crystal  symmetry  functional  remark  result
cubic Ga4N3P  No. 215  PBEsol  without LO-TO splitting  top zone-centre optical mode 553 cm^-1
monoclinic NaLiMg2I6  No. 8  r2SCAN+D3(BJ)  -  formation energy per atom -1.48 eV/atom
trigonal Ga2NAs  No. 156  HSE06  -  volume per atom 16.7 Å^3/atom
Pb4ZnS4Se  R3m  LDA  -  volume per atom 29.8 Å^3/atom